Calculated properties

According to WC, ordered Na₀.₆₂₅Li₀.₃₇₅ [Im3̄m, #229] has an average DOS within approximately ±0.4 eV of the Fermi level of 0.445 states/eV per atom, a maximum zone-centre vibrational frequency of the computational cell of 214.0 cm-1 and a mixing energy relative to Na and Li in the Im3̄m structure of 40.68 meV/atom.

According to r²SCAN, a neutral barium interstitial in Al₄Mg₈Ba [I4/mmm, #139] (52-atom cell) has an average DOS within approximately ±0.4 eV of the Fermi level of 0.393 states/eV per atom.

According to r²SCAN, Ag substituting for Co (12-fold site) in Co2Al5 [P63/mmc] (1 in 8) has an average DOS within approximately ±0.4 eV of the Fermi level of 0.279 states/eV per atom.

According to DFT-LDA, ScMnRh2 [Fm-3m] has an average DOS within approximately ±0.4 eV of the Fermi level of 0.515 states/eV per atom, a spin polarization ratio near the Fermi energy of 38.80 % and a maximum spin magnetic moment on a single atom of 3.504 μB.

At the SG4 level, a bismuth atom occupying a niobium lattice site (site 2 of 2) in Nb₂Zr₂Hf₃N₇ [R3m, #160] (16.7% Bi) shows an average DOS within approximately ±0.4 eV of the Fermi level of 0.324 states/eV per atom.

According to HSE, a germanium atom occupying an aluminum lattice site in AlPd₂Nb [P4/mmm, #123] (1 in 8) (remark: doubtful: the average over energy may be far from the value at the Fermi level itself, and can even change the other way) has an average DOS within approximately ±0.4 eV of the Fermi level of 0.500 states/eV per atom.

According to r²SCAN, In₄Ni₂Sc₃ [P6̄, #174] has an average DOS within approximately ±0.4 eV of the Fermi level of 0.379 states/eV per atom.

According to HSE, a molybdenum atom occupying a platinum lattice site in L12 Cu₃Pt (1 in 8) has an average DOS within approximately ±0.4 eV of the Fermi level of 0.335 states/eV per atom.

According to MS-PBEl, Y2Au2Hg3 [C2/m] has an average DOS within approximately ±0.4 eV of the Fermi level of 0.514 states/eV per atom.

At the r²SCAN level, La substituting for Y in YRu2CP [C2/c] (1 in 6) shows an average DOS within approximately ±0.4 eV of the Fermi level of 0.349 states/eV per atom.

At the GGA-PBEsol level, a germanium atom occupying an antimony lattice site in Mn₂TiSb [Fm3̄m, #225] (1 in 8) shows an average DOS within approximately ±0.4 eV of the Fermi level of 0.820 states/eV per atom, a spin polarization ratio near the Fermi energy of -53.56 %, a cell spin magnetic moment of 8.506 μB and a maximum spin magnetic moment on a single atom of 0.805 μB.

At the HISS level, kotulskite (PdTe) [P63/mmc] shows an average DOS within approximately ±0.4 eV of the Fermi level of 0.392 states/eV per atom.

According to GGA-PBEsol, PtSi₂ [Pnnm, #58] (remark: doubtful: the k-mesh, or the interpolation on it, may be too coarse) has an average DOS within approximately ±0.4 eV of the Fermi level of 0.316 states/eV per atom.

At the r²SCAN+D3(BJ) level, ordered NiSe₀.₅S₁.₅ [P3̄m1, #164] shows an average DOS within approximately ±0.4 eV of the Fermi level of 0.395 states/eV per atom.

According to r²SCAN, a silver atom occupying an aluminum lattice site (site 3 of 4) in Al₉CoMoNb [P312, #149] (1 in 27) has an average DOS within approximately ±0.4 eV of the Fermi level of 0.625 states/eV per atom.

At the HSE level, Al₅NiY [P4/mmm, #123] shows an average DOS within approximately ±0.4 eV of the Fermi level of 0.268 states/eV per atom.

According to DFT-LDA, a neutral copper interstitial in Sn₃TaS₈ [P2/m, #10] (24-atom cell) has an average DOS within approximately ±0.4 eV of the Fermi level of 0.198 states/eV per atom.

At the GGA-PBEsol level, MoNbSe₂Te₂ [P6̄m2, #187] shows an average DOS within approximately ±0.4 eV of the Fermi level of 0.590 states/eV per atom.

At the r²SCAN level, B substituting for N (next to 3 Hf and 3 Nb) in HfNbN2 [P-6m2] (1 in 24) shows an average DOS within approximately ±0.4 eV of the Fermi level of 0.271 states/eV per atom.

According to r²SCAN, a neutral Si vacancy (next to 1 Fe, 6 Mn and 6 Si) in Mn3FeSi4 [R3] (32-atom cell) has an average DOS within approximately ±0.4 eV of the Fermi level of 0.408 states/eV per atom, a spin polarization ratio near the Fermi energy of -39.32 %, a cell spin magnetic moment of 32.72 μB and a maximum spin magnetic moment on a single atom of 2.707 μB.

At the HSE level, Sn substituting for C in Si4CGe3 [P3m1] (1 in 4) shows an average DOS within approximately ±0.4 eV of the Fermi level of 0.104 states/eV per atom.

At the HISS level, Ni₃CoGeSi₃ [R3, #146] shows an average DOS within approximately ±0.4 eV of the Fermi level of 0.194 states/eV per atom.

According to r²SCAN, a neutral vacant molybdenum site (site 4 of 4) in Mo₇Ti [P4/mmm, #123] (32-atom cell) has an average DOS within approximately ±0.4 eV of the Fermi level of 0.650 states/eV per atom.

At the r²SCAN level, Au₈Pd₃ [C2/m, #12] shows an average DOS within approximately ±0.4 eV of the Fermi level of 0.297 states/eV per atom.

According to r²SCAN, AlPd₄La [Cmmm, #65] has an average DOS within approximately ±0.4 eV of the Fermi level of 0.338 states/eV per atom.

At the GGA-PBEsol level, Ru₂Ge [Pnma, #62] shows an average DOS within approximately ±0.4 eV of the Fermi level of 0.868 states/eV per atom.

According to rVV10, OsOCl₂ [Immm, #71] has an average DOS within approximately ±0.4 eV of the Fermi level of 0.219 states/eV per atom.

According to r²SCAN+SOC, Pt substituting for Rh (next to 1 Au and 6 La) in La6Rh2CoAu [R3] (1 in 8) has an average DOS within approximately ±0.4 eV of the Fermi level of 0.829 states/eV per atom.

According to optB88-vdW, Cu3AsS4 [P-43m] has an average DOS within approximately ±0.4 eV of the Fermi level of 0.401 states/eV per atom.

According to r²SCAN+rVV10, Nb₅C₄N [R3̄m, #166] has an average DOS within approximately ±0.4 eV of the Fermi level of 0.371 states/eV per atom.

According to SOGGA, a neutral oxygen interstitial in CdTi₂C MAX phase (32-atom cell) has an average DOS within approximately ±0.4 eV of the Fermi level of 0.629 states/eV per atom.

At the DFT-LDA level, a neutral vacant gallium site (next to 3 P and 1 Sb) in Ga₂In₄P₃Sb₃ [P1, #1] (36-atom cell) shows an average DOS within approximately ±0.4 eV of the Fermi level of 0.163 states/eV per atom.